At the HSE06-D3(BJ)//r2SCAN+rVV10 level, the etch step (*N)2(*NH)SiF + HF(g) + HF(g) → (*N)(*NH)SiF2 + *NH + HF(g) (HF breaking the Si-N back bond (to *N), with a second HF as the proton's relay) on (0001)-oriented β-Si3N4 capped with F and NH at respective areal densities of 6.0 and 6.0 per nm² (cell area 1.50 nm²) (remark: not checked against measurements; a better way to the gas may need less; the product has a lower form) shows a desorption energy of the gas-phase product of 0.28 eV.
According to rev-vdW-DF2//r2SCAN+rVV10, the etch step *OH + *OH → *O + H2O(g) (H2O forming from OH and a neighbouring OH; once the site has reacted with 2 HBr) on bare rutile SnO2(110) slab (cell area 1.29 nm²) (remark: not checked against measurements; includes a rearrangement after desorption; sensitive to the slab's thickness) has a desorption energy of the gas-phase product of 0.72 eV.